Simulation summary

When the surface reaction Ir(CH₂CHCH₂)(CO)₃(ads) + O(ads) → Ir(CO)₃(ads) + CH₂CH(CH₂)O(ads) on Ir(100) is calculated with r²SCAN+rVV10//rev-vdW-DF2 (remark: the same calculation in rev-vdW-DF2 missed its lab check; no saddle was found on the path), the barrier along the proposed path, relative to the separately adsorbed reactants is 2.40 eV.
When the reaction HCl* + O* → OH* + Cl* on Mo/N-terminated β-Mo2N(001) is calculated with optB88-vdW//rev-vdW-DF2 (remark: the same calculation in rev-vdW-DF2 missed its lab check; no saddle, as the path falls straight to the products), the barrier along the proposed path, relative to the separately adsorbed reactants is 0.04 eV.
We ran rev-vdW-DF2 on the reaction Ni(tmeda)Cl2* + Al* → Ni(tmeda)Cl* + AlCl* on Ni(111) (tmeda: tetramethylethylenediamine) (remark: this method missed its lab check; no saddle was found on the path; further bonds break past the saddle) and found that its barrier along the proposed path, relative to the separately adsorbed reactants is 0.05 eV.
We ran RPBE//rev-vdW-DF2 on the surface reaction H₂O(ads) + I(ads) → HI(ads) + OH(ads) on Pt(111) (remark: probably too high; no saddle, and the path may rise further; the top lies below the separated reactants or products) and found that its barrier along the proposed path, relative to the separately adsorbed reactants is 2.05 eV.